Calculated properties

## methyl-terminated amorphous SiO2 with residual OH (2.8 Si-CH3 and 1.4 OH per nm²), a model of SiOCH, reaction O-H* + AlMe2(OiPr) → O-AlMe(OiPr)* + CH4 (AlMe2(OiPr) = isopropoxodimethylaluminium), cell footprint 1.45 nm²
HSE06-D3(BJ)//r2SCAN+rVV10 results
remark: r2SCAN+rVV10 missed its lab check on barriers; one patch of a glass that a learned potential made; the slab may have a lower form
activation energy Ea referenced to the adsorbed state: 0.72 eV
ETS − E(separated reactants): -0.80 eV

## clean Si(001)-(2×1) under −3.0% biaxial strain, reaction AsH3(g) → AsH2* + H* (dissociative adsorption) at the two atoms of one dimer (bare Si and bare Si), cell cross-section 2.22 nm² parallel to the surface
RPBE//r2SCAN+rVV10 results
remark: r2SCAN+rVV10 missed its lab check on barriers
Ea (relative to the adsorbed state): 0.58 eV
saddle-point energy relative to the separated reactants: 0.18 eV
backward reaction barrier: 1.95 eV